First-principles data

Within r2SCAN+rVV10, a surface Mo atom (bonded to O and 10 Mo, and to 2 C of the adsorbate; 1.0 Å below the adsorbate-free surface's top heavy atom) beside intact adsorbed (benzene)(1,3-cyclohexadiene)ruthenium on p(2×1)-O/Mo(110) (0.5 ML, threefold hollow) (surface coverage 0.89 nm⁻²) (remark: partly dissociated, with a bond stretched by over 18%; at best metastable, as a reacted form is lower) is found to have a bond length Mo-O of 2.14 Å, a shortest bond length Mo-Mo of 2.56 Å, a longest bond length Mo-Mo of 3.29 Å, a shortest bond length Mo-C (to the adsorbate) of 2.31 Å and a longest bond length Mo-C (to the adsorbate) of 2.44 Å. A free-standing 0.66 nm thick (0001) film of hexagonal NbSi2 (niobium disilicide) (space group No. 180) (at 300 K, for charge transport in the [11-20] direction in a slab of 3 atomic planes) was studied in PBEsol on rescaled r2SCAN geometries (remark: not checked against measurements), where its ballistic conductance per width equals 5.22 G₀/nm, its ballistic conductance per cross-sectional area equals 0.617 ×10¹⁵ S/m², its ratio to the bulk's ballistic conductance per area equals 1.71 and its ratio to the bulk's conductivity (at the same constant relaxation time) equals 1.46. The band of the bend of SiH bonded to three Si (2 modes per cell) at the reacting site after the step SiH3CH3(g) → SiH2CH3* + H* (at the two atoms of one dimer (bare Si and bare Si)) on silicon (001) (clean, 2x1 reconstruction) (supercell cross-section 2.4 nm²) was studied in PBEsol (remark: not checked against measurements; the product may have lower forms), where its infrared intensity (per cell, field normal to the surface) equals 0.1 km/mol. an N vacancy in the near-interface region of Si3N4 on polar-face Al0.25Ga0.75N (0.8 Å into the Al0.25Ga0.75N from interface 2 (N-face (000-1) Al0.25Ga0.75N against Si3N4), site bonded to 3 Ga + 1 Si) was studied in HSE06 (remark: one site in one model), where its net spin moment (charge state -3) equals 0.00 μB and its shortest distance across the vacancy, Si-Ga (charge state -3) equals 2.30 Å. Within rev-vdW-DF2, the bond scission of adsorbed CH3C(C)C(C)CH2 that gives CH2C(C)C(C)CH2* and H* on ruthenium (0001) is found to have a C-H distance in the transition state (breaking bond) of 1.45 Å, a magnitude of the transition state's imaginary frequency (rigid slab) of 680 cm-1, a net Bader charge on the adsorbate in the transition state of -1.08 e and a zero-point correction to the forward barrier of -0.16 eV. Within transition-state theory on rev-vdW-DF2//r2SCAN+rVV10, the reaction Si-H* + Ru(tmm)(CO)3 → Si-Ru(CO)3(tmm·H)* (Ru(tmm)(CO)3 = tricarbonyl(trimethylenemethane)ruthenium) on H/Si0.5Ge0.5(100)-(2×1) (two H per dimer, one on each atom) (supercell area 1.22 nm², p_gas = 10 Pa) (remark: this method missed its lab check on sticking probabilities; from a constrained structure, not a true saddle; one random arrangement of the alloy; with estimated vibrations) is found to have a log10 of the net rate per site in s⁻¹, ignoring competing reactions (150 °C) of -17.3, a log10 of the net rate per site in s⁻¹, ignoring competing reactions (250 °C) of -14.1, a log10 of the net rate per site in s⁻¹, ignoring competing reactions (350 °C) of -12.0 and a log10 of the net rate per site in s⁻¹, ignoring competing reactions (450 °C) of -10.5. CH2CHCCH on Al-terminated Al3Ta(110) was studied in detailed balance with unit sticking on r2SCAN+rVV10//rev-vdW-DF2 (remark: the same calculation in rev-vdW-DF2 missed its lab check on binding energies), where its log10 of the desorption rate constant in s⁻¹ (200 °C) equals -4.0, its log10 of the desorption rate constant in s⁻¹ (300 °C) equals 0.1 and its log10 of the desorption rate constant in s⁻¹ (400 °C) equals 2.9. cation-codoped polar orthorhombic HfO2 containing La (3.12% of cation sites) and Nb (3.12% of cation sites) (zero stress, one Hf30LaNbO64 special quasirandom structure (SQS)) was studied in LDA (remark: not checked against measurements), where its lattice constant a equals 5.194 Å, its lattice constant b equals 4.996 Å and its lattice constant c equals 5.015 Å. gaseous SnF4(PH3) (name: tetrafluoro(phosphine)tin) was studied in ωB97M-V without VV10//ωB97X-D3(BJ) (remark: not checked against measurements), where its mean static electronic polarizability equals 9.32 Å³. As substituting for Si at the coincidence interface of tetragonal MoSi2(110) with β-Si3N4(0001) (A = 0.53 nm² per solute, coincidence lattice of 3:1 surface meshes, azimuthal rotation 29.9°, Si3N4 strained by 3.1% and 2.8%) was studied in PBEsol (remark: the same calculation in r2SCAN missed its lab check; an idealized interface, with no sites tried inside the Si3N4; the fracture surfaces are metastable), where its Rice-Wang change in the work of separation per solute atom (negative if embrittling) (solute on the MoSi2 fracture surface) equals 0.12 eV. initially bare Ni(110), after adsorbing 23.6 H per nm² (0.68 nm² cell) was studied in r2SCAN+rVV10 (remark: its electronic state is in doubt), where its mean Bader charge before the modification (surface Ni bonded to 2 H of the added atoms) equals -0.03 e, its mean Bader charge after the modification (surface Ni bonded to 2 H of the added atoms) equals 0.11 e, its mean length of the intact back bonds to Ni before the modification (surface Ni bonded to 2 H of the added atoms) equals 2.443 Å and its mean length of the intact back bonds to Ni after the modification (surface Ni bonded to 2 H of the added atoms) equals 2.464 Å. A surface Si atom (bonded to 4 Ni and Si, and to Cl of the adsorbate; level with the adsorbate-free surface's top heavy atom) beside intact adsorbed AlMe2Cl on clean (010)-oriented NiSi surface (Pnma convention, b shorter than a and c) (surface coverage 0.89 nm⁻²) was studied in r2SCAN ΔSCF on r2SCAN+rVV10 geometries (remark: its lab check passed, but had no case like this; the thin slab distorts; the surface is metastable, as it has a lower form; at best metastable, as a reacted form is lower), where its core-level Si 2p3/2 binding energy (from the Fermi level, calibrated to one measured line) equals 100.22 eV, its core-level Si 2p3/2 binding-energy shift (relative to the substrate's own line) equals 0.65 eV, its initial-state part of the Si 2p3/2 shift (relative to the substrate's own line) equals 0.58 eV and its final-state (screening) part of the Si 2p3/2 shift (relative to the substrate's own line) equals 0.07 eV. Within rev-vdW-DF2, cyclo-CHCHCHCHCHCHCHCH adsorbed on Cu(111) is found to have a shortest bond from adsorbate C to surface Cu of 2.24 Å and a longest C-C bond length within the adsorbate of 1.44 Å. O-deficient site (V_O) with added N close to the a-Al2O3/a-InGa3Zn2O8 interface (at a depth of 5.2 Å in amorphous Al2O3 from interface 1) was studied in HSE06 (remark: one site in one model), where its net spin moment (charge state 0) equals 1 μB, its length of the N atom's shortest bond, to Al (charge state 0) equals 1.845 Å, its intrinsic atomic orbital (IAO) charge of the N atom (charge state 0) equals -0.75 e and its largest Hirshfeld spin of one atom, on N (charge state 0) equals 0.76 μB. An O atom (bonded to 1 In and 3 Zn; 3.40 Å from the defect) at an O vacancy (charge 0; the missing O was bonded to 2 In and 1 Zn; nearest metals In at 1.6 Å, In at 1.9 Å, Zn at 3.4 Å, Zn at 3.4 Å and Zn at 3.5 Å) in amorphous InGaZnO4 of low density (5.53 g/cm³) was studied in LAK on r2SCAN geometries (remark: such values missed their lab check; a learned potential made the glass), where its quadrupole coupling C_Q of ¹⁷O equals 2.74 MHz. gaseous InCl(OMe) (name: chloro(methoxo)indium) was studied in ωB97M-V//ωB97X-D3(BJ), where its change in the cation's energy on relaxing from the neutral's geometry equals -0.99 eV and its change in the anion's energy on relaxing from the neutral's geometry equals -0.60 eV. Within HSE06 on r2SCAN+rVV10 geometries, a vacuum-separated HfO2 (001) slab containing 6 cation layers and constructed from the monoclinic structure (space group P21/c) (adsorbate density 1 HF/26 Å² on each face) (remark: not checked against measurements; sensitive to the arrangement of H) is found to have a magnitude of the difference between its faces' vacuum levels of 0.00 eV and a change in ionisation energy from the bare film (from the bulk band edge, mean of both faces) of 0.12 eV. Within HSE06 ΔSCF on r2SCAN+rVV10 geometries, an O atom (bonded to H and C; donating an H bond to O) of intact adsorbed CF3COOH on dried a-SiO2 slab with a free OH coverage of 1.4 nm⁻² and strained Si exposed at the surface (surface coverage 0.69 nm⁻²) (remark: not checked against measurements; one small patch, and a learned potential made the glass; the surface is metastable, as it has a lower form; at best metastable, as a reacted form is lower; less sure, as electrons probably drifted into a level that the hole pulls down) is found to have a core-level O 1s binding-energy shift (relative to O bonded to H and C in gaseous CF3COOH) of -0.21 eV. Within r2SCAN, CoSi2 (space group Fm-3m) (fluorite-type structure, in shear on (001) along [110], other stresses relaxed) (remark: past the first instability in r2SCAN) is found to have a strain energy (at 14% shear strain) of 68.9 meV/atom. the gas-phase dissociative electron attachment e⁻ + RuOF3 → RuOF2 + F⁻ was studied in PBE0-D3(BJ)//ωB97X-D3(BJ) (remark: not checked against measurements), where its thermochemical threshold energy at 0 K equals -0.15 eV. Within r2SCAN+rVV10, polar orthorhombic Hf0.5Zr0.5O2 (space group Pca2_1) with 3.12% of the cations replaced by Ta and 1.56% of the anions replaced by N (zero stress, one Zr16Hf15TaO63N special quasirandom structure (SQS)) is found to have a mean Bader charge of Ta of 2.96 e, a mean Bader charge of Hf of 2.73 e, a mean Bader charge of Zr of 2.69 e, a mean Bader charge of O of -1.35 e and a mean Bader charge of N of -1.64 e. Within a mean-field microkinetic model on rev-vdW-DF2 (worse than guessing on published processes), thermal ALD of Rh on Rh(111) from Rh(acetylacetonate)(CO)2, followed by SiH4 (doses: 10 Pa for 2 s then 100 Pa for 10 s, with 5 s purges, acac: acetylacetonate) (remark: this model missed its lab check; the model has no sink for the precursor's carbon, so any that stays limits growth; saturation is unsure, as dense layers rebuild the surface; no growth of Rh, with solid Si favoured; that may be false, as this functional puts deposition too far uphill; not yet steady) is found to have a net Rh growth per cycle (100 °C) of 0.013 atoms/nm². Within r2SCAN, Ce-alloyed polar Pca2₁ HfO2 with Ce on 6.25% of cation sites (Hf30Ce2O64 SQS (one configuration), (111) film, in-plane strain +3% biaxial, single domain, long axis labelled 1, polarization axis labelled 3 with its sense taken from the fluorite parent) (remark: not checked against measurements) is found to have an elastic constant C11 of 115 GPa, an elastic constant C22 of 336 GPa, an elastic constant C33 of 337 GPa, an elastic constant C23 of 78 GPa, an elastic constant C13 of -6 GPa and an elastic constant C12 of 19 GPa. A surface Ti atom (bonded to 5 N, and to N of the adsorbate; 0.1 Å below the adsorbate-free surface's top heavy atom; one of 2 alike) beside intact adsorbed N2H4 on bare (100) face of TiN (surface coverage 0.86 nm⁻²) was studied in PBEsol ΔSCF on r2SCAN+rVV10 geometries (remark: its lab check passed, but had no case like this; its calibration, in a metal, may not carry over; the hole is probably overscreened in this small cell), where its core-level Ti 2p3/2 binding energy (from the Fermi level, calibrated to one measured line) equals 454.86 eV.